Simulation summary

* Ca2LuSbO6 [R-3], (11-20) surface, 5.7 Å film: hybrid DFT (HSE06) calculated band gap 3.8 eV
* triclinic CaO5Si2 [No. 2], gallium replacing silicon (Ga_Si) (site 5 of 5), site fraction 1/8: r²SCAN+D3(BJ) net spin moment of the cell 1 μB, largest spin moment on one atom 0.507 μB
* (110) tetragonal CuTa5W4 surface [No. 123], film 9.1 angstroms in thickness: SOGGA work function 4.8 eV
* tetragonal Ag8Al [No. 139]: DFT (r2SCAN) density of states within about 0.4 eV of the Fermi level 0.268 states/eV per atom
* trigonal Cd6S2Se3Te [No. 157]: PBEsol+D3(BJ) electron effective mass 0.07 m_e
* cubic GaHf6InN [No. 216]: DFT (PBEsol) longitudinal speed of sound in a polycrystal 3.982 km/s, transverse speed of sound in a polycrystal 1.901 km/s, elastic Debye temperature 241.0 K
* orthorhombic Al6CuNi2Pt3 [No. 65], neutral vacancy on the aluminum sublattice (V_Al) (next to 6 Al, 4 Ni and 4 Pt), supercell of 24 atoms: optB86b-vdW density of states within about 0.4 eV of the Fermi level 0.378 states/eV per atom
* AlNbC2 [R-3m], (10-10) surface, 9.0 Å film: PET-OMAD-S (machine-learned potential) surface energy 3.2 J/m2
* 6H-Ba4O9Ta2 [No. 176], lutetium replacing barium (Lu_Ba) (site 3 of 3), site fraction 1/8: DFT (r2SCAN) net spin moment of the cell 1 μB, largest spin moment on one atom 0.225 μB
* tetragonal Ca4Se5Y [No. 87], chlorine replacing selenium (Cl_Se) (next to 4 Ca and 2 Y), site fraction 1/15: DFT (PBEsol) density of states within about 0.4 eV of the Fermi level 0.272 states/eV per atom
* trigonal Au2NiSc3 [No. 164], platinum replacing gold (Pt_Au) (site 3 of 3), x_Pt = 8.33%: DFT (r2SCAN) density of states within about 0.4 eV of the Fermi level 0.675 states/eV per atom
* hexagonal GeN2Zr3 [No. 194], neutral vacancy on the germanium sublattice (V_Ge), supercell of 36 atoms: DFT (r2SCAN) mean outward shift of the defect site's first shell of neighbours -0.019 Å, largest shift of a host atom 0.061 Å
* orthorhombic CrIn7Ni8 [No. 65], dopant pair: middle: DFT (r2SCAN) shortest distance between the two Cr atoms 4.360 Å
* trigonal B15Ga3O2P16 [No. 143], widely separated impurity pair: hybrid DFT (HSE06) density of states within about 0.4 eV of the Fermi level 0.082 states/eV per atom
* Sr5Pd2Sn [Fmmm], Pb substituting for Sn, 1 in 4: DFT (PBEsol) density of states within about 0.4 eV of the Fermi level 0.561 states/eV per atom
* tetragonal Ag2GaSiSr [No. 107]: DFT (PBEsol) (remark: without LO-TO splitting) highest zone-center phonon 300 cm-1